- GaAlN₂ (Pmc2₁), (010)-oriented surface, 5.4 Å thick layer: PET-MAD-S 1.6 (machine-learned potential) γ_surf 1.74 J/m^2
- hcp silver, (0001)-oriented surface, 4.7 Å thick layer: r²SCAN density of states N(E) averaged over approximately EF ± 0.2 eV 0.281 states/eV per atom
- cubic boron arsenide, (110)-oriented surface, 6.8 Å thick layer: PBEsol+D3 electron affinity 4.70 eV
- Sr₂SnSbP₂ (P4mm): PET-OMat-S (machine-learned potential) atomic volume 29.3 Å³/atom